NiCsS2 (space group R-3m) | HSE06 hybrid DFT | density of states within about 0.4 eV of the Fermi level 0.369 states/eV per atom | spin polarisation near the Fermi level 95.18 % | largest spin moment on one atom 1.298 μB
La2Lu2SiGeO (space group I4mm), 1 + 1 superlattice | HSE06 hybrid DFT | density of states within about 0.4 eV of the Fermi level 0.603 states/eV per atom